With DD-PBE0 on HSE06 geometries, we obtain for a tungsten-on-hafnium substitution (WHf) in monoclinic HfO2 (P21/c, monoclinic) (charge -1, spin 3/2, about C1 symmetry, nucleus: Hf with 7 O at 2.04 to 2.24 Å, 3.41 Å from the atom with the most spin) (remark: hardly checked against measurements for such a metal; the isotropic part lacks core polarization) a ¹⁷⁷Hf isotropic hyperfine parameter a_iso of 4.86 MHz and a dipolar ¹⁷⁷Hf hyperfine coupling constant T (A∥ = a_iso + 2T) of 0.13 MHz.